Simulation summary

Crystal & Symmetry & Case & Method & Remark & Result & measured \\
\hline
TiZrC₂ & P4/nmm, tetragonal & - & SevenNet-l3i5 (machine-learned potential) & - & frequency of the lowest Γ-point optical mode (negative values denote imaginary frequencies) 142.6 1/cm & - \\
Al₂PSb & R3m, rhombohedral & P = 8 GPa & GGA-PBE & doubtful: the gap is so narrow that the bands may be inverted & directional harmonic mean hole mass ⟨1/mh*⟩⁻¹ 0.242 m_0 & - \\
InGa₃Se₃S & P3m1, trigonal & - & PBE+D3(BJ) & - & volume per atom 24.6 Å³/atom & - \\
SiGe & Cm, monoclinic & ε_biax = +2.4% in the (001) plane & GGA-PBEsol & - & direction-averaged in-plane stress σip (positive for tension) 3.727 GPa & - \\
HfWO₅ & Cm, monoclinic & ε_biax = +0.5% in the (100) plane & GGA-PBEsol & - & distance from W to its farthest first-shell neighbor 2.146 Å; out-of-plane strain normal to (100) -0.425 % & - \\
LuYNi₂In & Amm2, orthorhombic & ε_biax = +1% in the (100) plane & GGA-PBEsol & - & distance from Lu to its farthest first-shell neighbor 2.848 Å; out-of-plane strain normal to (100) -1.015 % & - \\
ZrTaCoSi₂ & I4̄m2, tetragonal & - & PET-OMat-S (machine-learned potential) & without LO-TO splitting & top zone-centre optical mode 502 1/cm & - \\
alpha-Si3N4 & P31c & - & LDA & doubtful: it includes the strain energy of another functional's geometry & formation enthalpy -1.48 eV atom⁻¹ & formation enthalpy -850.9 kJ/mol (α) \\
Zn2SSe & P3m1 & - & PBE0 & - & calculated energy gap 3.19 eV & - \\
breithauptite (NiSb) & - & +2% uniaxial strain parallel to [0001] & GGA-PBEsol & - & electronic density of states near the Fermi level (within about 0.2 eV) 0.483 states/eV per atom; ⟨vF⟩ 6.367 10⁵ m/s; E(ε) − E(0) 2.531 meV per atom; uniaxial stress σ (positive in tension) 2.762 GPa & - \\
Li₂PdAl & F4̄3m, cubic & - & r²SCAN & - & formation enthalpy -0.52 eV atom⁻¹ & - \\
Ga & Cmce & -4.5% biaxial strain in the (001) plane, other dimensions held & BLYP & - & electronic density of states near the Fermi level (within about 0.2 eV) 0.240 states/eV per atom; E(ε) − E(0) 27.77 meV per atom; direction-averaged in-plane stress σip (positive for tension) -4.709 GPa & - \\